Simulation summary

compound; system; theory; remark; mole fraction in the saturated vapor at a total pressure of 1 Torr
gaseous Be2B4H16 in the saturated vapor over solid Be(BH4)2; one-dimensional polymer, space group I41cd, primitive-cell Z = 8; rev-vdW-DF2; "this method missed its lab check on differences between like compounds; melting and decomposition are ignored; this functional's sublimation energies depend on the pseudopotentials"; 2.9e-05
gaseous W2Cl8O2 in the saturated vapor over solid WOCl4; chain structure, space group I4, 1 formula unit per primitive cell; r2SCAN+rVV10//rev-vdW-DF2; "the same calculation in rev-vdW-DF2 missed its lab check on differences between like compounds; melting and decomposition are ignored"; 1.6e-05
gaseous MoC4F6O4 in the saturated vapor over solid Mo2(O2CCF3)4; crystalline molecular solid, P-1 symmetry, primitive-cell Z = 1; PBE0-D4//rev-vdW-DF2; "the same calculation in rev-vdW-DF2 missed its lab check on differences between like compounds; melting and decomposition are ignored; this method overstates metal-organics' vapor pressures, on average over tenfold; a very soft mode may overstate the entropy and pressure"; 2.2e-26
gaseous Mg2(dmamp)2(acac)2 in the saturated vapor over solid Mg2(dmamp)2(acac)2; crystalline molecular solid, P-1 symmetry, primitive-cell Z = 1; rev-vdW-DF2; "this method missed its lab check on differences between like compounds; melting and decomposition are ignored; this method overstates metal-organics' vapor pressures, on average over tenfold; this functional's sublimation energies depend on the pseudopotentials"; 1
gaseous Ta2I10 in the saturated vapor over solid Ta2I10; molecular crystal, space group P-1, 1 formula unit per primitive cell, hypothetical packing copied from the Nb analogue; r2SCAN+rVV10//rev-vdW-DF2; "the same calculation in rev-vdW-DF2 missed its lab check on differences between like compounds; melting and decomposition are ignored; the crystal's vibrations may need more k-points"; 1.8e-06
gaseous Os3(CO)12 in the saturated vapor over solid Os3(CO)12; molecular crystal, space group P21/c, 4 formula units per primitive cell; rev-vdW-DF2; "this method missed its lab check on differences between like compounds; melting and decomposition are ignored; this method overstates metal-organics' vapor pressures, on average over tenfold; this functional's sublimation energies depend on the pseudopotentials"; 1
gaseous Ga2(C2H7N2)2(Me)4 in the saturated vapor over solid Ga2(C2H7N2)2(Me)4 (C2H7N2 has SMILES CN(C)[NH-]); crystalline molecular solid, P-1 symmetry, primitive-cell Z = 1; r2SCAN+rVV10//rev-vdW-DF2; "the same calculation in rev-vdW-DF2 missed its lab check on differences between like compounds; melting and decomposition are ignored"; 1
gaseous Ga2(C8H18As)2(Et)4 in the saturated vapor over solid Ga2(C8H18As)2(Et)4 (C8H18As has SMILES CC(C)(C)[As-]C(C)(C)C); molecular solid in P2/c, primitive cell of 2 formula units, assumed to pack like the corresponding indium compound; rev-vdW-DF2; "this method missed its lab check on differences between like compounds; melting and decomposition are ignored; this method overstates metal-organics' vapor pressures, on average over tenfold; this functional's sublimation energies depend on the pseudopotentials"; 0.60
gaseous Sn2(OiPr)2Cl2 in the saturated vapor over solid Sn2(OiPr)2Cl2; molecular crystal, space group P21/c, 2 formula units per primitive cell; rev-vdW-DF2; "this method missed its lab check on differences between like compounds; melting and decomposition are ignored; this method overstates metal-organics' vapor pressures, on average over tenfold; the molecule's bonding changes as it leaves the crystal; this functional's sublimation energies depend on the pseudopotentials"; 1
gaseous Ga2(dmae)2(Me)4 in the saturated vapor over solid Ga2(dmae)2(Me)4; molecular crystal, space group Pna21, hypothetical packing copied from the In analogue; rev-vdW-DF2; "this method missed its lab check on differences between like compounds; melting and decomposition are ignored; this method overstates metal-organics' vapor pressures, on average over tenfold; this functional's sublimation energies depend on the pseudopotentials"; 0.59
gaseous Zn2(C10H24N3O)2(Et)2 in the saturated vapor over solid Zn2(C10H24N3O)2(Et)2 (C10H24N3O has SMILES CN(C)CC([O-])(CN(C)C)CN(C)C); crystalline molecular solid, P-1 symmetry, primitive-cell Z = 1; PBE0-D4//rev-vdW-DF2; "the same calculation in rev-vdW-DF2 missed its lab check on differences between like compounds; melting and decomposition are ignored; this method overstates metal-organics' vapor pressures, on average over tenfold"; 0.22
gaseous ZnC5H13NO in the saturated vapor over solid Zn4(dmae)4(Me)4; molecular crystal, space group P42/n, Z = 2 in the primitive cell; rev-vdW-DF2; "this method missed its lab check on differences between like compounds; melting and decomposition are ignored; this method overstates metal-organics' vapor pressures, on average over tenfold; this functional's sublimation energies depend on the pseudopotentials"; 0.99